r²SCAN predicts that the (10-1) surface of MoZn4In7Sn4Sb15Br (P1) has a surface formation energy of 0.49 J m-2. the study of adsorption in HSE06 (starting from r2SCAN's structures) predicts that the (11-1) surface of AgAuSe (C2/m) has an E_ads(O) from HSE06 of 2.60 eV, an E_ads(S) from HSE06 of 0.57 eV and a HSE06 adsorption energy of O relative to that of S of 2.04 eV. r2SCAN+rVV10 predicts that the (010) surface of LiTlBa2Te3 (Cmce) has a surface formation energy of 0.37 J m-2. r²SCAN predicts that TiGe2 (Cmcm) has a shear modulus G of 80 GPa and a tensile modulus of 195 GPa. r2SCAN+rVV10 predicts that Pb2PtSn3O12 (P2/c) has a bulk elastic modulus of 180 GPa. r²SCAN gives the (001) HfHg surface (P4/mmm) an electron work function of 4.30 eV. r²SCAN predicts that Re27N8 (P-6m2) (no spin) has a calculated E_gap of 0.00 eV. r²SCAN predicts that SbAsO4 (P21/m) has a net magnetization of 0.00 μ_B/atom.